First-principles data

| formula | symmetry | case | method | remark | result |
|---|---|---|---|---|---|
| Pb5Se3Te2 | C2/m | (100) surface, 6.4 Å film | LDA | - | electron affinity 4.13 eV |
| ordered Mg0.5Zn0.5S0.5Se0.5 (11-20) | R3m | 8.0-Å-thick slab | PBE+D3(BJ) | doubtful: it includes the strain energy of another functional's geometry | surface energy 0.67 J/m2 |
| LiFeAs | - | (100) film, about 8 Å thick | PBEsol | - | calculated band gap 0.00 eV |
| ordered Ta0.5Nb0.5P | Imm2 | - | r2SCAN | - | formation energy -1.07 eV/atom |